First-principles data

Calculations on the gas-phase Cp protonolysis CpRh(CH2=CHCH=CH2) + HI → Rh(CH$_2$CHCHCH$_2$)I + CpH with PBE0-D3(BJ)//ωB97X-D3(BJ) (remark: the same calculation in ωB97M-V missed its lab check on activation energies; the saddle lies below the separated products) yield a Δ‡H at 298 K (singlet PES, referenced to separated reactants) of 50.2 kJ mol⁻¹.
With ωB97M-V//ωB97X-D3(BJ), we obtain for the gas-phase abstraction Ti(CH3CH(CH3)O)4 + H → Ti(CH3CH(CH2)O)(CH3CH(CH3)O)3 + H2 (remark: this method missed its lab check on activation energies) a ΔH‡(298 K) relative to separated reactants on the doublet surface of 39.1 kJ mol⁻¹.